When the adsorbed product of the step MoO2Cl2 → MoO2Cl* + Cl* on bare monoclinic HfO2(-111) (coverage 0.76 per nm²) is calculated with r2SCAN on r2SCAN+rVV10 geometries (remark: the product may have lower forms), the change in the vacuum energy level from the adsorbate-free to the adsorbate-covered surface is 0.24 eV.
When the adsorbed product of the step O-AlMe2* + H2O → O-AlMe(OH)* + CH4 (earlier: AlMe3 monomer binds at O-H and loses Me as CH4) on (0001)-oriented α-Al2O3 with its surface hydroxylated to 15.3 bridging OH per nm² (surface coverage 0.73 nm⁻²) is calculated with r2SCAN on r2SCAN+rVV10 geometries (remark: the product may have lower forms), the change in the vacuum energy level from the adsorbate-free to the adsorbate-covered surface is 0.59 eV.
When intact adsorbed CoCp(CO)2 on amorphous SiO2 with 4.1 OH per nm² (coverage 0.69 per nm²) is calculated with r2SCAN on r2SCAN+rVV10 geometries (remark: one small patch, and a learned potential made the glass; the surface is metastable, as it has a lower form), the change in the vacuum energy level from the adsorbate-free to the adsorbate-covered surface is 0.15 eV.
We ran r2SCAN on r2SCAN+rVV10 geometries on intact adsorbed SiMe3Cl on clean Si(100)-p(2×2) surface with asymmetric dimers (surface coverage 0.85 nm⁻²) (remark: at best metastable, as a reacted form is lower) and found that its change in the vacuum energy level from the adsorbate-free to the adsorbate-covered surface is -1.32 eV.
When intact adsorbed InEt3 on pristine am-InGaZnO4 surface (surface coverage 0.86 nm⁻²) is calculated with r2SCAN on r2SCAN+rVV10 geometries (remark: one small patch, and a learned potential made the glass; at best metastable, as a reacted form is lower), the change in the vacuum energy level from the adsorbate-free to the adsorbate-covered surface is -0.63 eV.
When reacted MoF6 (split into F5Mo (on N) and F (on Si)) on Si3N4 (amorphous, 4.3 NH2 + 4.3 NH per nm²) (surface coverage 0.86 nm⁻²) is calculated with r2SCAN on r2SCAN+rVV10 geometries (remark: one small patch, and a learned potential made the glass; the surface is metastable, as it has a lower form; other products may be lower), the change in the vacuum energy level from the adsorbate-free to the adsorbate-covered surface is 1.79 eV.